{"compound": "GaN", "system": "Ga-site Hg, charge 0, spin 1/2, about Cs symmetry, nucleus: Ga with 4 N at 1.92 to 1.96 Å, 5.18 Å from the atom with the most spin, mean of 2 alike", "method": "PBEsol on HSE06 geometries", "e²qQ/h for ⁶⁹Ga [MHz]": -7.01, "local spin population from Voronoi analysis [electrons]": 0.004}
{"compound": "β-Ga2O3", "system": "Ga-site Li, charge -1, spin 1/2, on the Ga site with 4 O at a mean 1.84 Å, about Cs symmetry, nucleus: Ga with 6 O at 1.93 to 2.10 Å, 2.01 Å from the atom with the most spin, mean of 2 alike", "method": "DD-PBE0 on HSE06 geometries", "e²qQ/h for ⁶⁹Ga [MHz]": 13.1, "local spin population from Voronoi analysis [electrons]": -0.007}